[DFT (r2SCAN)] amorphous InGaZnO_x (In/Ga/Zn molar ratio 2/1/2), O atom (of those within 4 Å) whose 1s level changes most at an O vacancy (charge +2) (remark: such values missed their lab check; a learned potential made the glass; some sites include a lasting rearrangement of the glass): mean abs(C_Q) of ¹⁷O bonded to 2 In and 2 Zn (3 sites) = 3.00 MHz, mean abs(C_Q) of ¹⁷O bonded to 3 In and 1 Zn (3 sites) = 2.10 MHz, mean abs(C_Q) of ¹⁷O over 4 sites coordinated by 1 In, 1 Ga and 1 Zn = 5.20 MHz
[HSE06 on r2SCAN geometries] amorphous InGaZnO_x (In/Ga/Zn molar ratio 1/3/6), hydroxyl's O at interstitial H (charge -1; with two electrons trapped on metals) (remark: such values missed their lab check; a learned potential made the glass; some sites may ionize in a larger cell; some sites include a lasting rearrangement of the glass; most sites are probably less stable than at charge +1): mean abs(C_Q) of ¹⁷O over 32 sites = 5.47 MHz, 32-site minimum of the magnitude of C_Q = eQV_zz/h for O-17 = 3.64 MHz, largest absolute ¹⁷O NQCC (C_Q) of 32 oxygen sites = 7.58 MHz, ¹⁷O NQCC (C_Q) magnitude scatter (1σ, N = 32 sites) = 0.95 MHz, mean abs(C_Q) of ¹⁷O bonded to 1 Ga and 1 Zn (7 sites) = 6.06 MHz, mean abs(C_Q) of ¹⁷O bonded to 1 Ga and 2 Zn (9 sites) = 5.10 MHz
[HSE06 on r2SCAN geometries] amorphous In-Ga-Zn oxide (In:Ga:Zn = 1:1:4), O atom (of those within 4 Å) whose 1s level changes most at an O vacancy (charge +2) (remark: such values missed their lab check; a learned potential made the glass; some sites include a lasting rearrangement of the glass): mean abs(C_Q) of ¹⁷O over 24 sites = 3.21 MHz, 24-site minimum of the magnitude of C_Q = eQV_zz/h for O-17 = 1.02 MHz, largest absolute ¹⁷O NQCC (C_Q) of 24 oxygen sites = 5.96 MHz, ¹⁷O NQCC (C_Q) magnitude scatter (1σ, N = 24 sites) = 1.52 MHz, mean abs(C_Q) of ¹⁷O bonded to 1 Ga and 3 Zn (4 sites) = 2.79 MHz, mean abs(C_Q) of ¹⁷O over 5 sites coordinated by 1 In, 1 Ga and 1 Zn = 5.06 MHz
[HSE06 on r2SCAN geometries] amorphous In-Ga-Zn oxide (In:Ga:Zn = 1:4:1), hydroxyl's O at an O vacancy holding two H (charge +2) (remark: such values missed their lab check; a learned potential made the glass; some sites aren't minima in HSE06; some sites include a lasting rearrangement of the glass): mean abs(C_Q) of ¹⁷O over 9 sites = 5.42 MHz, 9-site minimum of the magnitude of C_Q = eQV_zz/h for O-17 = 3.93 MHz, largest absolute ¹⁷O NQCC (C_Q) of 9 oxygen sites = 7.22 MHz, ¹⁷O NQCC (C_Q) magnitude scatter (1σ, N = 9 sites) = 1.08 MHz